According to DFT-HSE06, C incorporated on the Zr sublattice in monoclinic zirconium oxide (charge-neutral defect, C relaxed from the lattice site to an interstitial-like position next to a vacancy) has a C–O distance for the 2 nearest O atoms among the neighbors of C and of its initial site of 1.27 Å and a spring constant for stretching between carbon and each of the 2 closest oxygen atoms adjacent to it or to its initial position of 40.0 eV/Å².